{"formula": "a-InGaZnO4 with OH coverage of 6.9 nm⁻²", "case": "C atom (bonded to 3 H and C; one of 6 alike) of intact adsorbed SiH2(NHtBu)2, θ = 0.43 nm⁻²", "xc": "HSE06 ΔSCF on r2SCAN+rVV10 geometries", "remark": "its lab check passed, but had no case like this; one small patch, and a learned potential made the glass; the surface is metastable, as it has a lower form; a bond of the surface opens", "binding energy Eb of the carbon 1s level with respect to the vacuum level of the surface without adsorbates (calibrated to one measured line) [eV]": 289.70}
{"formula": "OH⁻-mediated Si–N bond breaking with N(CH3)4⁺ participation in the SiCN model compound Si(CH3)3-NHSiH3 in water", "case": "extra explicit H2O: 3, etchant: 1 mol/L, preassociated, mechanism: associative", "xc": "ωB97M-V/SMD//B3LYP-D4", "remark": "this method missed its lab check; the change with temperature is unreliable; ωB97M-V's Si-N barriers are far below those from measured etch rates", "maximum Gibbs energy rise from the reactants or any minimum to a later transition state at 80 °C [kJ/mol]": 99.8, "log10 of the Eyring rate constant per bond (s⁻¹) at 80 °C and 1 M preassociated etchant": -1.9}
{"formula": "beta-Ga2O3", "sg": "C2/m", "case": "Li on Ga's site next to N on O's site, charge 0, spin 1/2, on the O site with 3 Ga at a mean 1.91 Å and the Ga site with 6 O at a mean 2.00 Å, about C1 symmetry, nucleus: Ga with 5 O at 1.94 to 2.03 Å and 1 N at 2.11 Å, 2.11 Å from the atom with the most spin", "xc": "HSE06 hybrid DFT", "remark": "the isotropic part lacks core polarization", "smallest-magnitude principal value of the ⁶⁹Ga hyperfine tensor [MHz]": -54.0, "intermediate-magnitude principal value of the ⁶⁹Ga hyperfine tensor [MHz]": -57.1, "⁶⁹Ga A-tensor eigenvalue of largest magnitude [MHz]": -58.3}
{"formula": "CF2 adsorbed on fluorinated α-Al2O3(1-102) with 8.2 terminal F and 8.2 bridging F per nm²", "case": "molecular adsorption, coverage 0.82 nm⁻²", "xc": "r2SCAN+rVV10", "remark": "the surface is metastable, as it has a lower form; a bond of the surface opens", "deformation energy of the surface [eV]": 0.82, "E_def(adsorbate) [eV]": 0.12, "interaction energy between the deformed adsorbate and the deformed surface [eV]": -2.60, "change in nonlocal dispersion energy on adsorption [eV]": -0.14, "change in zero-point energy upon adsorption [eV]": 0.11, "largest harmonic wavenumber of the adsorbed species [cm-1]": 1379}
{"formula": "titanium(III) nitride", "sg": "Fm-3m", "case": "substrate-free layer, 1.06 nm thick, parallel to the (100) plane, slab of 5 atomic layers, ordered H adlayer (5.6 atoms/nm²) on the top surface", "xc": "PBEsol on rescaled r2SCAN geometries", "remark": "this method missed its lab check on elements' work functions", "(Φ_top + Φ_bottom)/2 [eV]": 4.23}
{"formula": "gallium monoarsenide", "case": "platinum replacing gallium (Pt(Ga)), charge -2, spin 1/2, about Cs symmetry, nucleus: As with 3 Ga at 2.40 to 2.43 Å and 1 Pt at 2.41 Å, 2.41 Å from the atom with the most spin, mean of 2 alike", "xc": "HSE06 hybrid DFT", "remark": "the isotropic part lacks core polarization; in a test radical the isotropic part was over 25% off the all-electron value", "isotropic part of the ⁷⁵As hyperfine interaction [MHz]": 43.3, "axial hyperfine interaction parameter b for ⁷⁵As (where A∥ = a + 2b) [MHz]": 10.7}
{"formula": "CH2C(CH2)N* → CH2CN* + CH2* on Si-terminated NiSi2(111) with 15.6 preadsorbed Si atoms/nm²", "case": "A = 1.15 nm²", "xc": "r2SCAN+rVV10//rev-vdW-DF2", "remark": "the same calculation in rev-vdW-DF2 missed its lab check on clean surfaces' barriers; the surface itself rearranges; the barrier may be too low, as DFT didn't follow the whole path", "transition-state energy relative to that on the clean surface, both referenced to the gas phase [eV]": 0.59}
{"formula": "BePd3", "sg": "Cmcm", "xc": "r2SCAN meta-GGA", "remark": "not checked against measurements", "Pd s-orbital share of the PDOS at EF [%]": 20, "Pd p-orbital share of the PDOS at EF [%]": 3, "Pd d contribution to the projected density of states at the Fermi level [%]": 71, "Be s-orbital share of the PDOS at EF [%]": 5, "Be p-orbital share of the PDOS at EF [%]": 2}
{"formula": "β-Si3N4(0001) with 6.0 NH2 and 6.0 NH per nm², after adding 5.3 HCl per nm²", "case": "one impact of a neutral 25 eV Ar atom, along the normal, aimed 0.1 Å from the highest Si atom, closest distance of the line 1.22 Å to H 4.1 Å above the top and 0.33 Å to H 3.1 Å above the top, with the slab at 0 K, when the force on the projectile is greatest", "xc": "r2SCAN+rVV10 on r2SCAN geometries", "remark": "not checked against measurements; one trajectory, not a mean", "PE vs. resting slab + distant projectile [eV]": 5.88}
{"formula": "rutile tin(IV) oxide", "sg": "P42/mnm", "case": "diffusion of interstitial sulfur, path: the lowest for long-range travel along one line, charge +2", "xc": "DFT (PBEsol)", "remark": "not checked against measurements", "diffusion energy barrier [eV]": 1.26}
{"formula": "reaction in which the OH⁻ anion, accompanied by the N(CH3)4⁺ cation, splits the Si–O bond of Si(CH3)(OH)2–OSi(OH)3 (a cluster model of a low-permittivity organosilicate) in water", "case": "extra explicit H2O: 3, etchant: 1 mol/L, preassociated, mechanism: associative", "xc": "ωB97M-V/C-PCM//B3LYP-D4", "remark": "this method missed its lab check; the change with temperature is unreliable", "log10 of the Eyring rate constant per bond (s⁻¹) at 80 °C and 1 M preassociated etchant": 2.8}
{"formula": "gaseous MnCp(CO)(NH3)", "case": "name: ammine(carbonyl)(cyclopentadienyl)manganese", "xc": "binary-encounter-Bethe (BEB) theory on G0W0 levels//ωB97X-D3(BJ)", "remark": "not checked against measurements; a ground state's spin is unsure", "total EI cross section (50 eV) [Å²]": 22.8, "total EI cross section (70 eV) [Å²]": 24.3, "total EI cross section (100 eV) [Å²]": 24.0, "total EI cross section (200 eV) [Å²]": 19.7, "total EI cross section (500 eV) [Å²]": 12.0, "total EI cross section (1000 eV) [Å²]": 7.37}
{"formula": "the gas-phase ion-pair formation e⁻ + NbF4(OiPr) → NbF3(OiPr)⁺ + F⁻ + e⁻", "xc": "ωB97M-V//ωB97X-D3(BJ)", "remark": "not checked against measurements", "0 K thermochemical limit for the reaction [eV]": 8.91}
{"formula": "otherwise H-terminated Si(001)-(2×1)", "case": "reaction Ga(CH3)2* + H* → GaCH3* + CH4(g) (elimination from an adsorbed fragment; the group's CH3 leaves with the other site's H, and its Ga atom bonds to that site) at neighbouring atoms of two dimers in one row (Si-Ga(CH3)2 and Si-H), simulation cell of area 2.36 nm²", "xc": "r2SCAN+rVV10", "remark": "its k-points omit Γ, so the gap may be too wide", "post-reaction slab LUMO (vs. vacuum, any volatile product removed) [eV]": -3.34}
{"formula": "reaction (Cp)* → cyclo[CCHCHCHCH]* + H* on Ir(111) precovered with 3.9 N per nm²", "case": "A = 1.03 nm²", "xc": "harmonic transition-state theory on optB88-vdW//rev-vdW-DF2", "remark": "the same calculation in rev-vdW-DF2 missed its lab check on clean surfaces' barriers", "log10 of the forward rate constant in s⁻¹ at 200 °C": 2.7, "log10 of the forward rate constant in s⁻¹ at 300 °C": 4.7, "log10 of the forward rate constant in s⁻¹ at 400 °C": 6.1, "log10 of the backward rate constant in site⁻¹ s⁻¹ at 300 °C and unit coverages": 8.2}
{"formula": "hydroxylated bixbyite In2O3(111) (3.4 bridging OH nm⁻²)", "case": "reaction O-InMe2* + O → O-InOMe* + Me (ligand's substitution by a radical; following O-H* + InMe3 → O-InMe2* + CH4; the grafted In is bonded to one O and one OH of the surface), surface supercell of 1.78 nm²", "xc": "rev-vdW-DF2//r2SCAN+rVV10", "remark": "not checked against measurements", "ΔE_rxn from the separated reactants to the separated products [eV]": -0.60, "ΔE_rxn from the separated reactants to the adsorbed products, prior to desorption [eV]": -0.94, "energy of desorption of the gaseous product [eV]": 0.34}